First-principles data

SiBrCl3 adspecies on the Si termination of tetragonal WSi2(112) was studied in optB88-vdW//rev-vdW-DF2 (remark: the same calculation in rev-vdW-DF2 missed its lab check on binding energies), where its harmonic free energy of adsorption at 10 Pa (200 °C) equals 0.70 eV, its harmonic free energy of adsorption at 10 Pa (300 °C) equals 0.95 eV and its harmonic free energy of adsorption at 10 Pa (400 °C) equals 1.19 eV.
The reaction Si-H* + PCl3 → Si-Cl* + PHCl2 on H-passivated Si(110) with a single H bonded to every outermost Si atom (surface cell area 1.25 nm², p = 10 Pa) was studied in transition-state theory on ωB97M-V//r2SCAN+rVV10 (remark: r2SCAN+rVV10 missed its lab check on sticking probabilities), where its Arrhenius activation energy of the reaction from the adsorbed state (250 °C) equals 2.17 eV, its log10 of the rate constant of the reaction from the adsorbed state in s⁻¹ (250 °C) equals -8.8, its log10 of the reverse rate constant in s⁻¹ (250 °C) equals -14.7 and its log10 of the reaction probability per collision (250 °C) equals -22.2.
HN(CH3)2(ads) on PtSi(011) (b < a < c setting) with outermost Si layer was studied in detailed balance with unit sticking on r2SCAN+rVV10//rev-vdW-DF2 (remark: the same calculation in rev-vdW-DF2 missed its lab check on binding energies), where its log10 of the desorption rate constant in s⁻¹ (200 °C) equals -2.3, its log10 of the desorption rate constant in s⁻¹ (300 °C) equals 1.0 and its log10 of the desorption rate constant in s⁻¹ (400 °C) equals 3.3.
Within ωB97M-V//ωB97X-D3(BJ), the CHF2CH2CF2 + F⁻ channel of DEA to gaseous CF3CH2CHF2 (parent molecule: 1,1,1,3,3-pentafluoropropane) (remark: not checked against measurements) is found to have a thermochemical threshold energy at 0 K of 2.09 eV.
Within B3LYP-D4/C-PCM, the second intermediate in the aqueous cleavage of the Si-O bond of Si(OSiH3)2(OH)-OSiH3 (a cluster model of SiO2) by HF2⁻ with NH4⁺ (3 further explicit waters, etchant at 1 mol/L, its parts already together, associative path; at this point: adduct) is found to have a Si-O distance (bond to the leaving group) of 1.917 Å, a Si-F distance (new bond) of 1.715 Å and an angle between the new bond and the bond to the leaving group of 177 degrees.
the third intermediate in the aqueous cleavage of the Si-N bond of Si(NH2)2F-N(SiH3)2 (a cluster model of silicon nitride) by water (3 further explicit waters, in pure water, associative path; at this point: adduct) was studied in ωB97M-V/SMD//B3LYP-D4, where its Si-N Wiberg bond order (bond to the leaving group) equals 0.69, its intrinsic atomic orbital charge on the central Si equals 1.85 e, its intrinsic atomic orbital charge on the leaving N equals -1.35 e and its Si-O Wiberg bond order (new bond) equals 0.80.
Within PBE0-D3(BJ)//ωB97X-D3(BJ), the gas-phase dissociative ionization e⁻ + WF3Cl → WF3⁺ + Cl + 2 e⁻ (remark: not checked against measurements; a ground state's spin is unsure) is found to have a thermochemical threshold energy at 0 K of 12.23 eV.
One He atom in Al2O3 glass was studied in PBE0-D3(BJ) on r2SCAN+rVV10 geometries (remark: not checked against measurements; a learned potential made the glass), where its solution energy at the lowest site (from the free gas, negative if bound, median over 5 cells) equals 0.12 eV.
Au substitutional at the S site of freestanding single-layer 1T-HfS2 was studied in dielectric-dependent range-separated hybrid r2SCAN (remark: a shallow level, mostly set by the cell's size; depends on the cell's size; such values missed their lab check), where its transition level above valence band (+1/0) equals 2.40 eV, its transition level below conduction band (+1/0) equals 0.66 eV and its transition level relative to the vacuum level (+1/0) equals -5.10 eV.
A Si dopant on an Al site (SiAl) in aluminum nitride (AlN) (M_tot = 1 μ_B at q = 0, M_tot = 0 μ_B at q = -1) was studied in hybrid DFT (HSE06) (remark: one charge is never the lowest (negative U); from an extrapolated curve; such values missed their lab check), where its relaxation energy (charge -1, from the geometry of charge 0) equals 1.37 eV and its Huang Rhys factor (charge -1, from the geometry of charge 0) equals 26.
Within B2GP-PLYP-D3(BJ)//ωB97X-D3(BJ), gaseous Mn(MeCp)(CO)2⁺ (quartet, cation of: dicarbonyl(methylcyclopentadienyl)manganese) is found to have an electronic energy of the sextet relative to the quartet of 0.26 eV.
In-doped polar orthorhombic Hf0.5Zr0.5O2 (Pca2₁) with In on 12.5% of cation sites and charge-compensating vacancies on 3.12% of O sites (cell and ions relaxed to zero stress, single Hf14Zr14In4O62 SQS cell, single-domain state, 1 along the long axis, 3 along P measured from the fluorite phase) was studied in r2SCAN+rVV10 (remark: not checked against measurements; functionals disagree widely), where its piezoelectric constant d33 equals -0.1 pm/V and its piezoelectric constant d33,f of a clamped film (along c) equals -1.08 pm/V.
The reaction Ti* + 2 Al(CH3)3(g) → [2 Al in Ti's place, with 2 CH3 adsorbed]* + Ti(CH3)4(g) at a top Ti atom (originally bonded to 5 O) on bare anatase TiO2(101) (1.55 nm² cell) was studied in rev-vdW-DF2//r2SCAN+rVV10 (remark: not checked against measurements; a state may be metastable), where its reaction energy of the conversion equals -0.97 eV.
the transition state for MoOF4 + Si(NH2)4 → MoO(NH2)F3 + SiF(NH2)3 in the gas phase (singlet path; second reactant: a molecular model of an amino group; surface modeled: silicon nitride) was studied in ωB97X-D3(BJ), where its Mo-F distance (breaking bond) equals 2.30 Å, its Mo-F Mayer bond order (breaking bond) equals 0.25, its Si-N distance (breaking bond) equals 2.36 Å, its Si-N Mayer bond order (breaking bond) equals 0.31, its Mo-N distance (forming bond) equals 2.01 Å and its Mo-N Mayer bond order (forming bond) equals 0.90.
a free-standing (011) film of 8 cation layers cut from monoclinic (P21/c) ZrO2 (bare) was studied in r2SCAN+rVV10 (remark: not checked against measurements), where its mean bond length in cation layer 1 (counted from the surface, mean of both faces) equals 2.078 Å, its mean bond length in cation layer 2 (counted from the surface, mean of both faces) equals 2.138 Å, its mean bond length in cation layer 3 (counted from the surface, mean of both faces) equals 2.141 Å and its mean bond length in cation layer 4 (counted from the surface, mean of both faces) equals 2.145 Å.
Within rev-vdW-DF2, ditantalum boride (Ta2B) (I4/mcm, tetragonal) (remark: has imaginary modes) is found to have a shortest B-B distance of 2.438 Å, a shortest B-Ta distance of 2.474 Å and a shortest Ta-Ta distance of 2.733 Å.